Calculated properties

[DFT (r2SCAN)] Y6As5Bi(010) surface (No. 12), film thickness 6.2 Å: mean nearest-neighbour distance = 2.890 Å, film thickness measured between the outermost atomic centers = 4.286 Å, min. internuclear distance = 2.822 Å
[DFT (r2SCAN)] LaSc5Zn4(101) surface (No. 123), film thickness 9.8 Å: mean nearest-neighbour distance = 2.876 Å, film thickness measured between the outermost atomic centers = 8.945 Å, min. internuclear distance = 2.747 Å